Within rev-vdW-DF2, the reaction Cu(cod)* → Cu* + cod* on Al/Cu-terminated θ-CuAl2(101) (cod: 1,5-cyclooctadiene) (remark: the saddle has no imaginary mode on a rigid slab; an earlier saddle may be higher) is found to have a dTS(Cu-C), breaking bond of 3.16 Å, a total net Bader charge of the adsorbed species in the TS geometry of -0.90 e and a ΔZPE‡ (forward) of 0.00 eV.